fluorine-on-oxygen substitutional defect in InGaZnO4 (amorphous), charge +1, as a fluoride ion, with F bonded to Ga at 2.02 Å, Zn at 2.27 Å, In at 2.34 Å; r2SCAN (remark: a learned potential made the glass); highest harmonic frequency from a partial Hessian of the defect atoms only: 305 cm⁻¹; q_Bader of that F: -0.80 e
fluorine interstitial (F_i) in a-In-Ga-Zn-O with In:Ga:Zn = 4:1:1, Q = -1, fluoride ion, CN = 2, F–Zn/F–In distances 2.05/2.19 Å; r2SCAN (remark: a learned potential made the glass); highest harmonic frequency from a partial Hessian of the defect atoms only: 338 cm⁻¹; q_Bader of that F: -0.80 e
single water molecule incorporated molecularly or as two hydroxyl groups in amorphous indium gallium zinc oxide (In:Ga:Zn = 2:1:2), charge 0, as two hydroxyls, with O bonded to In at 2.19 Å, Zn at 2.24 Å, In at 2.28 Å, and O bonded to Zn at 2.07 Å, Zn at 2.15 Å, In at 2.23 Å; r2SCAN (remark: a learned potential made the glass); highest harmonic frequency from a partial Hessian of the defect atoms only: 3642 cm⁻¹; avg. Bader charge per atom of that O: -1.27 e
O-site N dopant in amorphous InGaZnO (In/Ga/Zn = 1/2/1), charge -1, as a nitride ion, with N bonded to Ga at 1.95 Å, Zn at 1.95 Å, Zn at 1.96 Å, In at 2.06 Å; r2SCAN (remark: a learned potential made the glass); highest harmonic frequency from a partial Hessian of the defect atoms only: 684 cm⁻¹; q_Bader of that N: -1.52 e
single water molecule incorporated molecularly or as two hydroxyl groups in amorphous indium gallium zinc oxide (In:Ga:Zn = 1:3:2), charge 0, as two hydroxyls, with O bonded to Zn at 1.94 Å, In at 2.14 Å, Zn at 2.39 Å, and O bonded to Zn at 2.04 Å, In at 2.18 Å, In at 2.42 Å; r2SCAN (remark: a learned potential made the glass); highest harmonic frequency from a partial Hessian of the defect atoms only: 2874 cm⁻¹; avg. Bader charge per atom of that O: -1.31 e
Cl on O's site in amorphous In-Ga-Zn oxide (In:Ga:Zn = 2:3:1), charge -1, as a chloride ion, with two electrons trapped near it, with Cl bonded to Ga at 2.35 Å, Zn at 2.39 Å, In at 2.56 Å; r2SCAN (remark: a learned potential made the glass; in a larger cell the conduction band may take its electrons); highest harmonic frequency from a partial Hessian of the defect atoms only: 326 cm⁻¹; q_Bader of that Cl: -0.66 e
single water molecule incorporated molecularly or as two hydroxyl groups in amorphous indium gallium zinc oxide (In:Ga:Zn = 5:1:6), charge 0, as a whole molecule, with O bonded to Zn at 2.05 Å, Zn at 2.29 Å; r2SCAN (remark: a learned potential made the glass); highest harmonic frequency from a partial Hessian of the defect atoms only: 2870 cm⁻¹; q_Bader of that O: -1.31 e
single water molecule incorporated molecularly or as two hydroxyl groups in amorphous indium gallium zinc oxide (In:Ga:Zn = 2:1:1), charge 0, as two hydroxyls, with O bonded to Zn at 2.07 Å, In at 2.16 Å, In at 2.55 Å, and O bonded to Zn at 1.99 Å, In at 2.10 Å; r2SCAN (remark: a learned potential made the glass); highest harmonic frequency from a partial Hessian of the defect atoms only: 3772 cm⁻¹; avg. Bader charge per atom of that O: -1.25 e
N on O's site in amorphous In-Ga-Zn oxide (In:Ga:Zn = 1:1:2), charge -1, as a nitride ion, with N bonded to Zn at 1.88 Å, Zn at 1.94 Å, Zn at 2.01 Å, In at 2.05 Å; r2SCAN (remark: a learned potential made the glass); highest harmonic frequency from a partial Hessian of the defect atoms only: 645 cm⁻¹; q_Bader of that N: -1.48 e
interstitial O in non-crystalline In-Zn oxide of metal ratio In:Zn = 1:5, charge -2, as an oxide ion, with O bonded to Zn at 1.91 Å, Zn at 2.05 Å, Zn at 2.06 Å, In at 2.23 Å; r2SCAN (remark: a learned potential made the glass); highest harmonic frequency from a partial Hessian of the defect atoms only: 553 cm⁻¹; q_Bader of that O: -1.29 e
single water molecule incorporated molecularly or as two hydroxyl groups in amorphous indium gallium zinc oxide (In:Ga:Zn = 4:2:3), charge 0, as two hydroxyls, with O bonded to In at 2.21 Å, In at 2.24 Å, Zn at 2.44 Å, and O bonded to In at 2.17 Å, In at 2.21 Å; r2SCAN (remark: a learned potential made the glass); highest harmonic frequency from a partial Hessian of the defect atoms only: 3674 cm⁻¹; avg. Bader charge per atom of that O: -1.29 e
interstitial F in non-crystalline In-Ga oxide of metal ratio In:Ga = 1:5, Q = -1, fluoride ion, CN = 2, F–Ga/F–In distances 2.00/2.22 Å; r2SCAN (remark: a learned potential made the glass); highest harmonic frequency from a partial Hessian of the defect atoms only: 394 cm⁻¹; q_Bader of that F: -0.80 e
one F atom replacing one O atom in amorphous In-Ga oxide (In:Ga atomic ratio 1:1), fluorine incorporated as fluoride, binding gallium at 1.94 Å and two indium atoms at 2.14 and 2.44 Å, defect charge +1; r2SCAN (remark: a learned potential made the glass); highest harmonic frequency from a partial Hessian of the defect atoms only: 445 cm⁻¹; q_Bader of that F: -0.79 e
interstitial F in non-crystalline In-Zn oxide of metal ratio In:Zn = 1:1, fluorine incorporated as fluoride, binding indium at 2.12 Å and two zinc atoms at 2.27 and 2.38 Å, defect charge -1; r2SCAN (remark: a learned potential made the glass); highest harmonic frequency from a partial Hessian of the defect atoms only: 380 cm⁻¹; q_Bader of that F: -0.81 e
interstitial O in non-crystalline Ga-Zn oxide of metal ratio Ga:Zn = 5:1, charge -2, as an oxide ion, with O bonded to Ga at 1.88 Å, Ga at 1.96 Å, Zn at 2.01 Å; r2SCAN (remark: a learned potential made the glass); highest harmonic frequency from a partial Hessian of the defect atoms only: 610 cm⁻¹; q_Bader of that O: -1.33 e
N on O's site in amorphous Ga2O3, charge -1, as a nitride ion, with N bonded to Ga at 1.81 Å, Ga at 1.85 Å, Ga at 1.88 Å; r2SCAN (remark: a learned potential made the glass); highest harmonic frequency from a partial Hessian of the defect atoms only: 872 cm⁻¹; q_Bader of that N: -1.65 e
O-site F dopant in amorphous InGaZnO (In/Ga/Zn = 3/2/1), charge +1, as a fluoride ion, with F bonded to Ga at 2.11 Å, Ga at 2.14 Å, In at 2.49 Å; r2SCAN (remark: a learned potential made the glass); highest harmonic frequency from a partial Hessian of the defect atoms only: 300 cm⁻¹; q_Bader of that F: -0.81 e
F on O's site in amorphous In-Ga-Zn oxide (In:Ga:Zn = 2:2:1), charge +1, as a fluoride ion, with F bonded to Ga at 1.94 Å, In at 2.17 Å; r2SCAN (remark: a learned potential made the glass); highest harmonic frequency from a partial Hessian of the defect atoms only: 395 cm⁻¹; q_Bader of that F: -0.79 e
fluorine interstitial (F_i) in a-In-Ga-Zn-O with In:Ga:Zn = 1:3:6, charge -1, as a fluoride ion, with F bonded to Zn at 2.06 Å, Ga at 2.17 Å, Zn at 2.19 Å, Zn at 2.37 Å; r2SCAN (remark: a learned potential made the glass); highest harmonic frequency from a partial Hessian of the defect atoms only: 369 cm⁻¹; q_Bader of that F: -0.82 e
one F atom replacing one O atom in amorphous In-Ga oxide (In:Ga atomic ratio 2:1), charge -1, as a fluoride ion, with two electrons trapped near it, with F bonded to In at 2.16 Å, In at 2.20 Å, In at 2.41 Å; r2SCAN (remark: a learned potential made the glass; in a larger cell the conduction band may take its electrons); highest harmonic frequency from a partial Hessian of the defect atoms only: 354 cm⁻¹; q_Bader of that F: -0.80 e
one N atom replacing one O atom in amorphous In-Zn oxide (In:Zn atomic ratio 2:1), charge q = -1, nitride species, bond distances in Å: N-Zn 2.03, N-In 2.13, N-In 2.14, N-In 2.19; r2SCAN (remark: a learned potential made the glass); highest harmonic frequency from a partial Hessian of the defect atoms only: 574 cm⁻¹; q_Bader of that N: -1.51 e
interstitial F in non-crystalline Ga-Zn oxide of metal ratio Ga:Zn = 2:1, q = -1, fluoride, d(F–Zn) = 1.97 Å, 2.01 Å; r2SCAN (remark: a learned potential made the glass); highest harmonic frequency from a partial Hessian of the defect atoms only: 393 cm⁻¹; q_Bader of that F: -0.79 e
nitrogen-on-oxygen substitutional defect in In2O3 (amorphous), charge -1, as a nitride ion, with N bonded to In at 2.11 Å, In at 2.18 Å, In at 2.23 Å, In at 2.26 Å; r2SCAN (remark: a learned potential made the glass; in a larger cell the conduction band may take its electrons); highest harmonic frequency from a partial Hessian of the defect atoms only: 618 cm⁻¹; q_Bader of that N: -1.48 e
one F atom replacing one O atom in amorphous Ga-Zn oxide (Ga:Zn atomic ratio 1:5), charge -1, as a fluoride ion, with two electrons trapped near it, with F bonded to Zn at 2.03 Å, Zn at 2.11 Å, Zn at 2.16 Å; r2SCAN (remark: a learned potential made the glass); highest harmonic frequency from a partial Hessian of the defect atoms only: 331 cm⁻¹; q_Bader of that F: -0.81 e